Computed values

formula & space group & case & method & remark & ionisation energy of the defect's deepest level with respect to the closer band edge [eV] & E$_A$ − E$_V$ of the dopant [eV] \\
\hline
Ag$_2$HgSiSeS$_3$ & #8 & Si-site Al (Al$_{Si}$) & a hydrogen-like model (on r2SCAN's band mass) & a hydrogen-like estimate & 0.07 & 0.07 \\